According to HSE06, antisite indium on the arsenic sublattice (In(As)) in CuAu-type In0.5Ga0.5As (ordered phase of the alloy, minimum-energy defect configuration at each q) (remark: the spin is unsure; not checked against measurements) has a trace of the relaxation volume tensor for q = +1, EF at the VBM of 16.2 Å3, a ΔV_rel (q = +1, EF = EC) of 32.8 Å3, a slope of defect formation energy vs. (001) biaxial tensile strain, charge state +1, Fermi level at VBM of -73 meV/%, a min ∂E_form/∂ε for uniaxial stress along tetragonal [100], tension positive, minimum taken over orientations, charge state q = +1, εF = VBM of -115 meV/% and an upper limit over orientations of the formation energy vs. tensile strain slope, [100] uniaxial stress in the tetragonal setting, charge +1, Fermi energy at the valence band edge of 43 meV/%. According to HSE06, a sulfur–zinc divacancy (V(S)–V(Zn)) in zinc-blende ZnS (F-43m, No. 216) (ground-state structure at each charge state q) (remark: not checked against measurements) has a relaxation volume in charge state 0 of 4.7 Å3, a rate of change of formation energy with (001) in-plane biaxial tensile strain at charge 0 of -18 meV/%, a rate of change of the formation energy with uniaxial-stress tensile strain along [110], q = 0, lowest value over orientations of -18 meV/% and a strain derivative of the defect formation energy for uniaxial stress along [110] (tensile strain positive), charge state 0, maximum over defect orientations of -1 meV/%. At the HSE06 level, the complex formed by silicon-site beryllium and silicon-site vanadium in 4H-silicon carbide (ground-state structure at each charge state q) (remark: not checked against measurements) shows a trace of the relaxation volume tensor for q = -1, EF at the VBM of 0.8 Å3, a ΔV_rel (q = -1, EF = EC) of 0.4 Å3, a slope of defect formation energy vs. (001) biaxial tensile strain, charge state -1, Fermi level at VBM of -35 meV/%, a minimum ∂E_form/∂ε over orientations, uniaxial tension along [100] with lateral relaxation, charge state -1, Fermi level at Ev of -33 meV/% and a maximum strain derivative of the defect formation energy over orientations, uniaxial tension along [100], charge state -1, Fermi level at the VBM of -4 meV/%. At the r2SCAN level, interstitial helium (He(i)) in c-boron nitride (ground-state configuration along the migration path) (remark: not checked against measurements) shows a relaxation volume in charge state 0 of 4.1 Å3. At the r2SCAN level, helium diffusing interstitially in iridium dioxide (P4_2/mnm, No. 136) (at the highest-energy saddle point for 3D diffusion, He coordinated by 4 O and 3 Ir) (remark: rough, from a coarse k-mesh) shows a relaxation volume ΔV_rel of 4.5 Å3. According to DD-r2SCAN, a bismuth–indium defect pair (Bi(Ge)–In(Ge)) in diamond-cubic germanium (ground-state structure at each charge state q) has a relaxation volume in charge state 0 of 26.8 Å3, a rate of change of formation energy with (001) in-plane biaxial tensile strain at charge 0 of -161 meV/%, a rate of change of the formation energy with uniaxial-stress tensile strain along [110], q = 0, lowest value over orientations of -84 meV/% and a strain derivative of the defect formation energy for uniaxial stress along [110] (tensile strain positive), charge state 0, maximum over defect orientations of -75 meV/%. According to HSE06, a gallium–sulfur defect pair (Ga(Al)–S(N)) in wurtzite aluminum nitride (P6_3mc, No. 186) (ground-state structure at each charge state q) (remark: not checked against measurements) has a relaxation volume in charge state 0 of 16.5 Å3, a rate of change of formation energy with (001) in-plane biaxial tensile strain at charge 0 of -273 meV/%, a rate of change of the formation energy with uniaxial-stress tensile strain along [100], q = 0, lowest value over orientations of -102 meV/% and a strain derivative of the defect formation energy for uniaxial stress along [100] (tensile strain positive), charge state 0, maximum over defect orientations of -94 meV/%. According to HSE06, a beryllium–carbon defect pair (Be(B)–C(As)) in cubic boron arsenide (F-43m, No. 216) (ground-state structure at each charge state q) (remark: not checked against measurements) has a relaxation volume in charge state 0 of -9.7 Å3, a rate of change of formation energy with (001) in-plane biaxial tensile strain at charge 0 of 134 meV/%, a rate of change of the formation energy with uniaxial-stress tensile strain along [110], q = 0, lowest value over orientations of 47 meV/% and a strain derivative of the defect formation energy for uniaxial stress along [110] (tensile strain positive), charge state 0, maximum over defect orientations of 84 meV/%. At the HSE06 level, Sn on C's site next to interstitial H in C (Fd-3m) (in its lowest form at each charge) shows a trace of the relaxation volume tensor for q = +1, EF at the VBM of 18.6 Å3, a ΔV_rel (q = +1, EF = EC) of 19.5 Å3, a slope of defect formation energy vs. (001) biaxial tensile strain, charge state +1, Fermi level at VBM of -962 meV/%, a minimum ∂E_form/∂ε over orientations, uniaxial tension along [110] with lateral relaxation, charge state +1, Fermi level at Ev of -533 meV/% and a maximum strain derivative of the defect formation energy over orientations, uniaxial tension along [110], charge state +1, Fermi level at the VBM of -419 meV/%. According to DD-r2SCAN, Mg on Al's site next to interstitial H in rhombohedral LaAlO3 (R-3c) (in its lowest form at each charge) (remark: rough, as the host's stress is far from linear; not checked against measurements) has a trace of the relaxation volume tensor for q = +1, EF at the VBM of 10.9 Å3 and a ΔV_rel (q = +1, EF = EC) of 9.5 Å3. According to HSE06, a vacancy of Zn next to a vacancy of Zn in ZnTe (F-43m) (in its lowest form at each charge) (remark: the pair may not be bound; an unsure charge correction; not checked against measurements) has a trace of the relaxation volume tensor for q = -4, EF at the VBM of -25.4 Å3 and a ΔV_rel (q = -4, EF = EC) of -95.5 Å3. At the r2SCAN level, a lithium–silicon defect pair (Li(Ga)–Si(Ga)) in monoclinic gallium(III) oxide (ground-state structure at each charge state q) (remark: not checked against measurements) shows a trace of the relaxation volume tensor for q = -1, EF at the VBM of -1.7 Å3, a ΔV_rel (q = -1, EF = EC) of -9.0 Å3, a slope of defect formation energy vs. (001) biaxial tensile strain, charge state -1, Fermi level at VBM of 11 meV/% and a rate of change of formation energy with axial tensile strain, stress applied along [100] only, charge -1, electron chemical potential at the valence band maximum of -8 meV/%. At the DD-r2SCAN level, a lanthanum–copper defect pair (La(Al)–Cu(i)) in alpha-aluminum oxide (R-3c, No. 167) (ground-state structure at each charge state q) (remark: not checked against measurements) shows a trace of the relaxation volume tensor for q = +1, EF at the VBM of 28.0 Å3, a ΔV_rel (q = +1, EF = EC) of 36.1 Å3, a slope of defect formation energy vs. (001) biaxial tensile strain, charge state +1, Fermi level at VBM of -752 meV/% and a rate of change of formation energy with axial tensile strain, stress applied along [100] only, charge +1, electron chemical potential at the valence band maximum of -265 meV/%. According to r2SCAN, a fluorine–zinc defect pair (F(N)–Zn(Ga)) in wurtzite gallium(III) nitride (ground-state structure at each charge state q) (remark: not checked against measurements) has a trace of the relaxation volume tensor for q = +1, EF at the VBM of 6.4 Å3, a ΔV_rel (q = +1, EF = EC) of 12.1 Å3, a slope of defect formation energy vs. (001) biaxial tensile strain, charge state +1, Fermi level at VBM of -154 meV/% and a rate of change of formation energy with axial tensile strain, stress applied along [100] only, charge +1, electron chemical potential at the valence band maximum of -52 meV/%. According to HSE06, a zirconium–vacancy defect pair (Zr(La)–V(O)) in hexagonal lanthana (P-3m1, No. 164) (ground-state structure at each charge state q) (remark: not checked against measurements) has a trace of the relaxation volume tensor for q = +2, EF at the VBM of -7.3 Å3 and a ΔV_rel (q = +2, EF = EC) of -5.6 Å3. According to HSE06, a silicon–vacancy defect pair (Si(Hf)–V(Hf)) in zircon-type hafnium orthosilicate (ground-state structure at each charge state q) (remark: not checked against measurements) has a relaxation volume in charge state 0 of 6.0 Å3. At the HSE06 level, interstitial tin (Sn(i)) in α-quartz germania (P3_121, No. 152) (ground-state configuration along the migration path) (remark: not checked against measurements) shows a trace of the relaxation volume tensor for q = +2, EF at the VBM of 24.1 Å3 and a ΔV_rel (q = +2, EF = EC) of 42.1 Å3. At the HSEsol level, a scandium–hydrogen defect pair (Sc(Hf)–H(i)) in baddeleyite-type hafnia (ground-state structure at each charge state q) (remark: not checked against measurements) shows a trace of the relaxation volume tensor for q = +1, EF at the VBM of -0.1 Å3 and a ΔV_rel (q = +1, EF = EC) of 1.7 Å3. According to DD-r2SCAN, a selenium–nickel defect pair (Se(Si)–Ni(i)) in diamond cubic silicon (ground-state structure at each charge state q) has a relaxation volume in charge state 0 of 7.0 Å3, a lowest (most negative or least positive) strain derivative of the formation energy among defect orientations, (001) biaxial tension, q = 0 of -86 meV/%, a maximum dE_f/dε over defect orientations for biaxial tensile strain in the (001) plane, charge state 0 of 6 meV/%, a rate of change of the formation energy with uniaxial-stress tensile strain along [110], q = 0, lowest value over orientations of -48 meV/% and a strain derivative of the defect formation energy for uniaxial stress along [110] (tensile strain positive), charge state 0, maximum over defect orientations of 9 meV/%. According to DD-r2SCAN, Be on In's site next to Mg on In's site in zinc-blende InP (F-43m) (in its lowest form at each charge) has a relaxation volume in charge state 0 of -11.0 Å3, a lowest (most negative or least positive) strain derivative of the formation energy among defect orientations, (001) biaxial tension, q = 0 of 10 meV/%, a maximum dE_f/dε over defect orientations for biaxial tensile strain in the (001) plane, charge state 0 of 114 meV/%, a rate of change of the formation energy with uniaxial-stress tensile strain along [110], q = 0, lowest value over orientations of -1 meV/% and a strain derivative of the defect formation energy for uniaxial stress along [110] (tensile strain positive), charge state 0, maximum over defect orientations of 78 meV/%. At the HSEsol level, a fluorine–fluorine defect pair (F(i)–F(i)) in calcium fluoride (Fm-3m, No. 225) (ground-state structure at each charge state q) (remark: the spin is unsure; not checked against measurements) shows a trace of the relaxation volume tensor for q = +1, EF at the VBM of 18.8 Å3 and a ΔV_rel (q = +1, EF = EC) of 29.9 Å3. According to DD-r2SCAN, a boron–hafnium defect pair (B(Si)–Hf(Si)) in β-silicon nitride (P6_3/m, No. 176) (ground-state structure at each charge state q) (remark: not checked against measurements) has a trace of the relaxation volume tensor for q = -1, EF at the VBM of 5.0 Å3, a ΔV_rel (q = -1, EF = EC) of 2.7 Å3, a slope of defect formation energy vs. (001) biaxial tensile strain, charge state -1, Fermi level at VBM of -86 meV/%, a minimum ∂E_form/∂ε over orientations, uniaxial tension along [100] with lateral relaxation, charge state -1, Fermi level at Ev of -114 meV/% and a maximum strain derivative of the defect formation energy over orientations, uniaxial tension along [100], charge state -1, Fermi level at the VBM of 26 meV/%. At the r2SCAN level, a magnesium–vacancy defect pair (Mg(Cu)–V(O)) in copper(I) oxide (Pn-3m, No. 224) (ground-state structure at each charge state q) (remark: not checked against measurements) shows a trace of the relaxation volume tensor for q = -1, EF at the VBM of -29.4 Å3, a ΔV_rel (q = -1, EF = EC) of -32.3 Å3, a min. slope of formation energy vs. (001) biaxial tensile strain across orientational variants of the defect, q = -1, EF = VBM of -21 meV/%, an upper bound over defect orientations of the formation energy change per unit tensile biaxial strain in the (001) plane, charge -1, Fermi level at VBM of 111 meV/%, a minimum ∂E_form/∂ε over orientations, uniaxial tension along [110] with lateral relaxation, charge state -1, Fermi level at Ev of -39 meV/% and a maximum strain derivative of the defect formation energy over orientations, uniaxial tension along [110], charge state -1, Fermi level at the VBM of 71 meV/%. At the DD-r2SCAN level, an aluminum–tungsten defect pair (Al(Zr)–W(Hf)) in ordered Hf0.5Zr0.5O2 (Pc, No. 7) (ordered phase of the alloy, minimum-energy defect configuration at each q) (remark: not checked against measurements) shows a trace of the relaxation volume tensor for q = -1, EF at the VBM of -4.8 Å3 and a ΔV_rel (q = -1, EF = EC) of -7.0 Å3. At the DD-r2SCAN level, a boron–fluorine defect pair (B(Be)–F(O)) in wurtzite beryllia (P6_3mc, No. 186) (ground-state structure at each charge state q) (remark: not checked against measurements) shows a relaxation volume in charge state 0 of 5.1 Å3, a rate of change of formation energy with (001) in-plane biaxial tensile strain at charge 0 of -138 meV/%, a rate of change of the formation energy with uniaxial-stress tensile strain along [100], q = 0, lowest value over orientations of -139 meV/% and a strain derivative of the defect formation energy for uniaxial stress along [100] (tensile strain positive), charge state 0, maximum over defect orientations of 48 meV/%. According to r2SCAN, a sulfur–vacancy defect pair (S(O)–V(O)) in cubic yttria (Ia-3, No. 206) (ground-state configuration along the migration path) (remark: a rival form or path lies close; not checked against measurements) has a trace of the relaxation volume tensor for q = +2, EF at the VBM of 10.9 Å3 and a ΔV_rel (q = +2, EF = EC) of 19.6 Å3. According to HSEsol, a fluorine–magnesium defect pair (F(O)–Mg(Si)) in alpha-quartz silicon dioxide (ground-state structure at each charge state q) (remark: not checked against measurements) has a relaxation volume in charge state 0 of 17.0 Å3. According to DD-r2SCAN, a cadmium–vacancy defect pair (Cd(Ga)–V(P)) in zinc-blende gallium(III) phosphide (ground-state structure at each charge state q) (remark: not checked against measurements) has a trace of the relaxation volume tensor for q = -1, EF at the VBM of -12.1 Å3, a ΔV_rel (q = -1, EF = EC) of -9.3 Å3, a min. slope of formation energy vs. (001) biaxial tensile strain across orientational variants of the defect, q = -1, EF = VBM of 56 meV/%, an upper bound over defect orientations of the formation energy change per unit tensile biaxial strain in the (001) plane, charge -1, Fermi level at VBM of 124 meV/%, a minimum ∂E_form/∂ε over orientations, uniaxial tension along [110] with lateral relaxation, charge state -1, Fermi level at Ev of -16 meV/% and a maximum strain derivative of the defect formation energy over orientations, uniaxial tension along [110], charge state -1, Fermi level at the VBM of 71 meV/%. At the r2SCAN level, a germanium–magnesium defect pair (Ge(Zr)–Mg(Zr)) in monoclinic zirconium dioxide (P2_1/c, No. 14) (ground-state structure at each charge state q) (remark: the pair may not be bound; not checked against measurements) shows a trace of the relaxation volume tensor for q = -4, EF at the VBM of 15.8 Å3, a ΔV_rel (q = -4, EF = EC) of 15.3 Å3, a slope of defect formation energy vs. (001) biaxial tensile strain, charge state -4, Fermi level at VBM of -232 meV/% and a rate of change of formation energy with axial tensile strain, stress applied along [100] only, charge -4, electron chemical potential at the valence band maximum of -239 meV/%. According to r2SCAN, interstitial Au in cubic Sc2O3 (Ia-3) (in the lowest form on its migration path) (remark: a rival form or path lies close; not checked against measurements) has a trace of the relaxation volume tensor for q = +1, EF at the VBM of 14.7 Å3 and a ΔV_rel (q = +1, EF = EC) of 16.1 Å3. At the HSE06 level, B on Si's site next to N on O's site in Si2N2O (Cmc21) (in its lowest form at each charge) (remark: not checked against measurements) shows a trace of the relaxation volume tensor for q = -1, EF at the VBM of -4.1 Å3 and a ΔV_rel (q = -1, EF = EC) of -13.4 Å3. According to r2SCAN, N on O's site next to Na on Zn's site in wurtzite ZnO (P63mc) (in its lowest form at each charge) (remark: not checked against measurements) has a trace of the relaxation volume tensor for q = -1, EF at the VBM of 5.7 Å3, a ΔV_rel (q = -1, EF = EC) of 4.0 Å3, a slope of defect formation energy vs. (001) biaxial tensile strain, charge state -1, Fermi level at VBM of -82 meV/% and a rate of change of formation energy with axial tensile strain, stress applied along [100] only, charge -1, electron chemical potential at the valence band maximum of -22 meV/%.